Calculated properties

| Compound | Space group | Case | lab value | Method | Remark | Result |
|---|---|---|---|---|---|---|
| Pd<sub>5</sub>GeTe<sub>2</sub> | I4/mmm | - | - | r2SCAN+rVV10 | - | formation energy per atom -0.37 eV atom⁻¹ |
| Na2MoO4 | Cmcm | - | Na2MoO4 (Fd-3m): formation enthalpy -364 kcal/mol, or -2.25 eV/atom (298 K) | r2SCAN+U | - | formation energy per atom -2.12 eV atom⁻¹ |
| BaSc3Sb | I4/mmm | - | - | r2SCAN+rVV10 | the magnetic order is undecided | maximum local magnetic moment 0.32 μB; net magnetization 0.00 T; magnitude of the spin polarisation P at the Fermi energy 0.0 %; E(lowest non-FM order) − E(FM) -4 meV per magnetic atom |
| Pt/BaZrO<sub>3</sub> stack at a strain of −2% with BO<sub>2</sub> termination, Ti in the oxide's near-surface region and Ru inserted between metal and oxide | - | - | - | PBEsol | - | equivalent dead-layer thickness 0.480 Å of SiO₂; interface separation work (W<sub>sep</sub>) 3.92 J/m² |
| ordered Ga<sub>1.125</sub>Al<sub>0.875</sub>O<sub>3</sub> | Pm | - | - | DFT (r2SCAN) | - | hydrogenic donor ionization energy E<sub>D</sub> 62.91 meV; effective Bohr radius of a hydrogenic donor 11.7 angstrom; static permittivity ε<sub>s</sub> in the screened Coulomb potential of a point charge 9.7 |
| ScLaGe(001) surface | I4/mmm | - | - | DFT (r2SCAN) | - | E<sub>vac</sub> − E<sub>F</sub> 2.28 eV |
| LiKO | P4/nmm | - | - | optB86b-vdW | - | formation energy per atom -1.57 eV atom⁻¹ |
| Ni<sub>2</sub>LaSi<sub>2</sub> | I4/mmm | - | - | r2SCAN+rVV10 | - | formation energy per atom -0.79 eV atom⁻¹ |
| wurtz-kesterite SnZnLi<sub>2</sub>S<sub>4</sub> | - | - | - | DFT (r2SCAN) | - | total magnetic moment per atom 0.00 μ_B/atom |
| PaO(PO4) | C2/c | - | - | DFT (r2SCAN) | - | D<sub>calc</sub> 5.14 g/cm^3; energy relative to competing phases -128 meV per atom; energy of cohesion 6.58 eV atom⁻¹ |
| SiO<sub>2</sub> with the STF topology at 309 K and 1 bar | - | SF6 alone | - | PBE-D4 | - | Q<sub>ads</sub> 45.9 kJ mol⁻¹; intracrystal diffusional barrier 3.69 RT |
| AuInO2 | P63/mmc | - | - | DFT (r2SCAN) | - | total magnetic moment per atom 0.00 μ_B/atom |
| Zn-doped GaSe (10^18.5 cm⁻³) grown at 900 °C with an anion share of 0.7 | - | - | - | HSE06 defect energies in mass action | - | log₁₀ of the hole density in cm⁻³ 16.43 |
| Cd<sub>3</sub>Lu<sub>2</sub>Gd | P4/mmm | - | - | DFT (r2SCAN) | - | maximum local magnetic moment 7.41 μB; net magnetization 0.62 T; magnitude of the spin polarisation P at the Fermi energy 18 %; E(lowest non-FM order) − E(FM) 5 meV per magnetic atom |
| ZnBa<sub>2</sub>P<sub>2</sub> | Ibam | - | - | hybrid DFT (HSE06) | - | calculated bandgap 1.22 eV |
| PbMgC<sub>2</sub>O<sub>6</sub> | R-3 | - | - | DFT (r2SCAN) | - | D<sub>calc</sub> 5.03 g/cm^3; energy relative to competing phases -2 meV per atom; energy of cohesion 5.51 eV atom⁻¹ |
| N-doped GeO<sub>2</sub> (10^18 cm⁻³) grown at 1100 °C with an anion share of 0.3 | - | - | - | r2SCAN | - | Fermi energy at 300 K 1.20 eV; log₁₀(solubility/cm⁻³) 15.82 |
| PdPtCu | P2/m | (102) surface | - | DFT (r2SCAN) | - | surface formation energy 1.77 J/m² |
| ThSiO4 | I41/amd | - | density 6.71 g/cm³ (α, zircon type (thorite), hydrothermal) | DFT (r2SCAN) | - | D<sub>calc</sub> 6.65 g/cm^3; energy relative to competing phases -19 meV per atom; energy of cohesion 7.29 eV atom⁻¹ |
| ZnRhZr(001) surface | Cmcm | - | - | r2SCAN+rVV10 | - | E<sub>vac</sub> − E<sub>F</sub> 4.20 eV |
| antifluorite diiridium phosphide | - | - | - | DFT (PBE) | - | formation energy per atom -0.40 eV atom⁻¹ |
| Pt<sub>3</sub>Sn/Os/Pt(111) (ε = +1.8%, T = 160 °C) | - | - | - | PBE | - | d-band center -2.81 eV; minimum site-exchange energy with the second layer 0.68 eV; E<sub>ad</sub> of CO -1.26 eV; M–CO stretching frequency of atop CO 457 cm-1 |
| M'-type lutetium orthotantalate | - | - | - | hybrid DFT (HSE06) | - | calculated smallest direct gap 6.12 eV |
| PbAsO<sub>3</sub>Cl | P-3 | - | - | HSE06+D3 | - | mean atomic volume 16.7 Å^3/atom |